Computed values

According to r2SCAN, Hf2Pd3CuAl2 [P3m1] has a L* of 69, an a* value of -3, a CIE b* of -5 and a C*_ab of 5. According to r2SCAN+rVV10, rocksalt ScSb has a shear elastic modulus of 42.1 GPa, an elastic modulus of 106 GPa, a Poisson's coefficient ν of 0.26, a crystallographic density D_x of 5.50 g/cm3, a bulk modulus −V(∂P/∂V) of 72.8 GPa and a universal anisotropic index of 1.1. As measured, ScSb (Fm-3m) has a bulk modulus of 58 GPa. At the r2SCAN level, Cs3CaSn2F9 [P-3m1] shows a Ca–F nearest-neighbor distance of 2.25 Å, a Sn–F nearest-neighbor distance of 2.36 Å and a Cs–F nearest-neighbor distance of 3.29 Å. According to r2SCAN, Ce5PrN6 [C2/m] has a ħω_p of 2.78 eV, a Fermi velocity v_F (rms) of 2.34 ×10⁵ m/s, a resistivity–mean free path product (ρλ) of 21.2 ×10⁻¹⁶ Ω m², an ω_p,min of 2.62 eV, a maximum plasma energy ħω_p of 2.87 eV and a resistivity–mean free path product along the best axis of 20.3 ×10⁻¹⁶ Ω m².